First-principles data

Q: What does DFT (r2SCAN) give for Y₂BiRuO₈ in No. 65 (remark: has imaginary modes; may be too low, without LO-TO splitting)?
A: The high-frequency edge of the phonon DOS is 745 cm^-1.

Q: What does r2SCAN+U give for La₂Ni₂O₅ in No. 84?
A: The high-frequency edge of the phonon DOS is 606 cm^-1, the highest long-wavelength LO phonon frequency ωLO is 606 cm^-1, the average phonon frequency ⟨ω⟩ is 326 cm^-1, the Debye temperature from the mean phonon frequency is 625 K, the largest frequency gap in the phonon band structure is 0 cm^-1 and the energy of zero-point lattice vibrations is 60.6 meV/atom.

Task: estimate the DFT (r2SCAN) result for Sr₇Ru₄O₁₉ in No. 12 (remark: may be too low, without LO-TO splitting).
Answer: high-frequency edge of the phonon DOS 757 cm^-1

Q: What does DFT (r2SCAN) give for LiErSe₂ in No. 166?
A: The high-frequency edge of the phonon DOS is 320 cm^-1, the highest long-wavelength LO phonon frequency ωLO is 319 cm^-1, the average phonon frequency ⟨ω⟩ is 140 cm^-1, the Debye temperature from the mean phonon frequency is 269 K, the largest frequency gap in the phonon band structure is 0 cm^-1 and the energy of zero-point lattice vibrations is 26.1 meV/atom.

Task: estimate the DFT (r2SCAN) result for V23C6 in Fm-3m.
Answer: high-frequency edge of the phonon DOS 599 cm^-1, average phonon frequency ⟨ω⟩ 309 cm^-1, Debye temperature from the mean phonon frequency 592 K, largest frequency gap in the phonon band structure 115 cm^-1, energy of zero-point lattice vibrations 57.4 meV/atom and cv at 298 K 0.476 J/g·K

Task: estimate the r2SCAN+U result for Ni₃CoF₈ in No. 21.
Answer: high-frequency edge of the phonon DOS 515 cm^-1, highest long-wavelength LO phonon frequency ωLO 515 cm^-1, average phonon frequency ⟨ω⟩ 283 cm^-1, Debye temperature from the mean phonon frequency 544 K, largest frequency gap in the phonon band structure 0 cm^-1 and energy of zero-point lattice vibrations 52.7 meV/atom

Q: What does r2SCAN+rVV10 give for InSn₂Br₅ in No. 140 (remark: has imaginary modes)?
A: The high-frequency edge of the phonon DOS is 185 cm^-1 and the highest long-wavelength LO phonon frequency ωLO is 183 cm^-1.

Q: What does DFT (r2SCAN) give for half-Heusler MgNiBi in No. 216?
A: The high-frequency edge of the phonon DOS is 234 cm^-1, the average phonon frequency ⟨ω⟩ is 152 cm^-1, the Debye temperature from the mean phonon frequency is 291 K, the largest frequency gap in the phonon band structure is 50 cm^-1, the energy of zero-point lattice vibrations is 28.2 meV/atom and the cv at 298 K is 0.243 J/g·K.

Task: estimate the DFT (r2SCAN) result for NdMgSi₂ in No. 141.
Answer: high-frequency edge of the phonon DOS 472 cm^-1, average phonon frequency ⟨ω⟩ 218 cm^-1, Debye temperature from the mean phonon frequency 419 K, largest frequency gap in the phonon band structure 19 cm^-1, energy of zero-point lattice vibrations 40.6 meV/atom and cv at 298 K 0.399 J/g·K

Task: estimate the DFT (r2SCAN) result for Y4Al2O9 in P21/c.
Answer: high-frequency edge of the phonon DOS 926 cm^-1, highest long-wavelength LO phonon frequency ωLO 926 cm^-1, average phonon frequency ⟨ω⟩ 378 cm^-1, Debye temperature from the mean phonon frequency 724 K, largest frequency gap in the phonon band structure 116 cm^-1 and energy of zero-point lattice vibrations 70.2 meV/atom

Q: What does DFT (r2SCAN) give for CsCl-type NdTl?
A: The high-frequency edge of the phonon DOS is 136 cm^-1, the average phonon frequency ⟨ω⟩ is 73 cm^-1, the Debye temperature from the mean phonon frequency is 140 K, the largest frequency gap in the phonon band structure is 0 cm^-1, the energy of zero-point lattice vibrations is 13.6 meV/atom and the cv at 298 K is 0.141 J/g·K.

Q: What does DFT (r2SCAN) give for TlCuHfS3 in Cmcm?
A: The high-frequency edge of the phonon DOS is 347 cm^-1, the average phonon frequency ⟨ω⟩ is 169 cm^-1, the Debye temperature from the mean phonon frequency is 324 K, the largest frequency gap in the phonon band structure is 0 cm^-1, the energy of zero-point lattice vibrations is 31.4 meV/atom and the cv at 298 K is 0.257 J/g·K.

Q: What does r2SCAN+rVV10 give for InGeTe₃ in No. 148?
A: The high-frequency edge of the phonon DOS is 285 cm^-1, the average phonon frequency ⟨ω⟩ is 115 cm^-1, the Debye temperature from the mean phonon frequency is 221 K, the largest frequency gap in the phonon band structure is 47 cm^-1, the energy of zero-point lattice vibrations is 21.4 meV/atom and the cv at 298 K is 0.211 J/g·K.

Q: What does DFT (r2SCAN) give for B1 yttrium(III) nitride?
A: The high-frequency edge of the phonon DOS is 576 cm^-1, the highest long-wavelength LO phonon frequency ωLO is 553 cm^-1, the average phonon frequency ⟨ω⟩ is 296 cm^-1, the Debye temperature from the mean phonon frequency is 568 K, the largest frequency gap in the phonon band structure is 0 cm^-1 and the energy of zero-point lattice vibrations is 55.0 meV/atom.

Task: estimate the r2SCAN+rVV10 result for Cd₂SnSiAs₄ in No. 82.
Answer: high-frequency edge of the phonon DOS 394 cm^-1, highest long-wavelength LO phonon frequency ωLO 385 cm^-1, average phonon frequency ⟨ω⟩ 169 cm^-1, Debye temperature from the mean phonon frequency 325 K, largest frequency gap in the phonon band structure 125 cm^-1 and energy of zero-point lattice vibrations 31.5 meV/atom

Q: What does r2SCAN+rVV10 give for RbGeBr3 in Pna21?
A: The high-frequency edge of the phonon DOS is 217 cm^-1, the highest long-wavelength LO phonon frequency ωLO is 217 cm^-1, the average phonon frequency ⟨ω⟩ is 88 cm^-1, the Debye temperature from the mean phonon frequency is 169 K, the largest frequency gap in the phonon band structure is 35 cm^-1 and the energy of zero-point lattice vibrations is 16.4 meV/atom.

Q: What does DFT (r2SCAN) give for Li₃Ga(BO₃)₂ in No. 2?
A: The high-frequency edge of the phonon DOS is 1476 cm^-1, the highest long-wavelength LO phonon frequency ωLO is 1476 cm^-1, the average phonon frequency ⟨ω⟩ is 531 cm^-1, the Debye temperature from the mean phonon frequency is 1019 K, the largest frequency gap in the phonon band structure is 150 cm^-1 and the energy of zero-point lattice vibrations is 98.8 meV/atom.

Q: What does DFT (r2SCAN) give for Ti₈AlC₄ in No. 87?
A: The high-frequency edge of the phonon DOS is 680 cm^-1, the average phonon frequency ⟨ω⟩ is 360 cm^-1, the Debye temperature from the mean phonon frequency is 690 K, the largest frequency gap in the phonon band structure is 159 cm^-1, the energy of zero-point lattice vibrations is 66.9 meV/atom and the cv at 298 K is 0.543 J/g·K.

Task: estimate the DFT (r2SCAN) result for LiPF6 in R-3.
Answer: high-frequency edge of the phonon DOS 934 cm^-1, highest long-wavelength LO phonon frequency ωLO 934 cm^-1, average phonon frequency ⟨ω⟩ 412 cm^-1, Debye temperature from the mean phonon frequency 790 K, largest frequency gap in the phonon band structure 141 cm^-1 and energy of zero-point lattice vibrations 76.6 meV/atom

Q: What does DFT (r2SCAN) give for YPS₄ (yttrium thiophosphate) in No. 142?
A: The high-frequency edge of the phonon DOS is 602 cm^-1, the highest long-wavelength LO phonon frequency ωLO is 602 cm^-1, the average phonon frequency ⟨ω⟩ is 255 cm^-1, the Debye temperature from the mean phonon frequency is 489 K, the largest frequency gap in the phonon band structure is 123 cm^-1 and the energy of zero-point lattice vibrations is 47.4 meV/atom.

Q: What does DFT (r2SCAN) give for RbPt(SO₄)₂ in No. 2?
A: The high-frequency edge of the phonon DOS is 1326 cm^-1 and the highest long-wavelength LO phonon frequency ωLO is 1326 cm^-1.

Task: estimate the DFT (r2SCAN) result for C15b Laves phase MgCu₄Sn.
Answer: high-frequency edge of the phonon DOS 311 cm^-1, average phonon frequency ⟨ω⟩ 157 cm^-1, Debye temperature from the mean phonon frequency 301 K, largest frequency gap in the phonon band structure 25 cm^-1, energy of zero-point lattice vibrations 29.2 meV/atom and cv at 298 K 0.357 J/g·K

Q: What does DFT (r2SCAN) give for Zr5TaSi4 in P4/m?
A: The high-frequency edge of the phonon DOS is 419 cm^-1, the average phonon frequency ⟨ω⟩ is 231 cm^-1, the Debye temperature from the mean phonon frequency is 443 K, the largest frequency gap in the phonon band structure is 69 cm^-1, the energy of zero-point lattice vibrations is 43.0 meV/atom and the cv at 298 K is 0.297 J/g·K.

Q: What does DFT (r2SCAN) give for SnV₂O₆ in No. 12 (remark: has imaginary modes; may be too low, without LO-TO splitting)?
A: The high-frequency edge of the phonon DOS is 769 cm^-1.